Calculated properties

Ag1 P2 S6 V1, P-site Mg (Mg_P) in a sheet, 1-in-4 replacement by r2SCAN+D3(BJ)-ATM (remark: not the ground state; doubtful) => ionization potential (IP) 6.19 eV
orthorhombic S4 Sn1 Ti1(1 1 0) (No. 74), film 7.5 angstroms in thickness by DFT-r2SCAN => ionization potential (IP) 6.39 eV
tetragonal F1 Ga1 Mo1 O4(1 0 0) (No. 129), film 13.6 angstroms in thickness by DFT-PBEsol => ionization potential (IP) 8.06 eV
monoclinic As4 Si2 Sr3(0 0 1) (No. 15), film 12.4 angstroms in thickness by DFT-HSE06 => ionization potential (IP) 4.51 eV
hexagonal Br2 H1 La1 (No. 194), 2D sheet, thickness of 2 layers by r2SCAN+rVV10 => ionization potential (IP) 7.45 eV
BiSeBr (bismuth selenobromide), neutral Se-site vacancy (V_Se) in a sheet, 36-atom host supercell by sX-LDA (remark: doubtful) => ionization potential (IP) 5.92 eV
O8 P2 W1, P-site N (N_P) in a sheet, 1-in-6 replacement by HISS (remark: doubtful) => ionization potential (IP) 11.84 eV
Cs1 S3 Sn1, thin (110)-oriented layer, ≈7 Å thick, S → O substitution at the outermost S sites by DFT-PBEsol => ionization potential (IP) 4.73 eV